[CCSD(T)//ωB97X-D3(BJ)] gas-phase formation of Zr(CH3CH2O)Cl3 and HCl from ZrCl4 and CH3CH2OH by protonolysis (remark: the same calculation in ωB97M-V missed its lab check on transition metals' reaction enthalpies): reaction enthalpy at 298 K = -14.2 kJ/mol